| formula | case | method | remark | initial-state energy relative to the isolated neutral site and gas-phase H2 [eV] | transition-state energy relative to the isolated neutral site and gas-phase H2 [eV] | relative energy of the final state (zero: separated neutral site and H2 gas molecule) [eV] |
|---|---|---|---|---|---|---|
| a regular Ga-O bond near the interface of SiO2 on the polar faces of GaN | 0.0 Å into the GaN from interface 1, the Ga face, (0001), of GaN against SiO2, total charge 0, reaction: Ga-O + H2 → Ga-H + H-O | r²SCAN+rVV10 | one path at one site in one model; an end point may not be fully relaxed; not checked against measurements | -0.14 | -0.02 | -0.96 |